Simulation summary

Task: estimate the r2SCAN result for Pb2OF2 (space group P42/nmc).
Answer: r2SCAN electronic dielectric constant 4.06

Task: estimate the HSE06 result for Ra2IBrF2 (space group P21/m).
Answer: computed band gap 5.35 eV

Q: What does r2SCAN give for RbLaO2 (space group R-3m) (remark: without LO-TO splitting)?
A: The ω_max(Γ) is 418 cm-1.

Task: estimate the r2SCAN result for Rh2BeH2 (space group I4/mmm).
Answer: enthalpy of formation -0.21 eV per atom

Task: estimate the the Bethe-Salpeter equation (on r2SCAN's bands) result for NaCl-type sodium hydride.
Answer: Bethe-Salpeter binding energy Eb of the first singlet exciton 1.366 eV, energy of the first bright exciton relative to the lowest singlet exciton 0.000 meV, total oscillator strength per unit volume of the lowest-energy bright exciton 41.52 per nm³, oscillator strength of the first bright exciton along its strongest polarization direction 41.5 per nm³ and energy of the lowest singlet exciton relative to the lowest triplet 545.8 meV

Task: estimate the HSE06 result for CaGa2O2Se2 (space group P-3m1).
Answer: computed band gap 3.43 eV

Task: estimate the r2SCAN result for Cs4SnSiP4 (space group C2).
Answer: r2SCAN electronic dielectric constant 5.40

Q: What does r2SCAN give for titanium oxide sulfate (space group Cc)?
A: The εs is 11.5.

Task: estimate the r2SCAN result for titanium diantimonide (space group I4/mcm).
Answer: plasma energy ħω_p (r2SCAN) 1.59 eV, phonon-limited resistivity at 77 K from the Ziman formula (r2SCAN) 7.84 μΩ-cm, r2SCAN relative temperature coefficient of the electron-phonon resistivity, d(ln ρ)/dT, at 300 K 0.36 % per K, Drude relaxation time at 300 K 39.7 fs, resistivity ratio of the least conductive to the most conductive direction at the r2SCAN level 1.51 and r2SCAN electron-phonon resistivity at 300 K in the lowest-resistivity direction 38.00 μΩ-cm

Task: estimate the r2SCAN result for K2TiWO6 (space group R3m).
Answer: enthalpy of formation -2.64 eV per atom

Task: estimate the r2SCAN result for YPd2Ga (space group Fm-3m).
Answer: calculated density 8.66 g/cc, cohesive energy 4.60 eV per atom and density of states at the Fermi level 0.478 per eV per atom

Task: estimate the Boltzmann equation in PET-MAD, on a structure that the potential relaxed and DFT didn't result for CsSrBi (space group P4/nmm) (temperature: 300).
Answer: direction-averaged lattice thermal conductivity at 300 K from the phonon BTE with a machine-learning interatomic potential 1.04 W/mK, BTE-calculated κ_latt in the direction of easiest heat flow at 300 K (ML interatomic potential) 1.24 W/mK, smallest principal value of the MLIP-based BTE lattice thermal conductivity tensor at 300 K 0.64 W/mK, ratio of largest to smallest principal lattice thermal conductivity at 300 K from the phonon Boltzmann equation with a machine-learnt potential 1.94, average lattice thermal conductivity without isotope scattering at 300 K from the Boltzmann transport equation with a machine-learned interatomic potential 1.04 W/mK and average phonon broadening relative to mode frequency at 300 K from the BTE with a machine-learning force field 1.9 %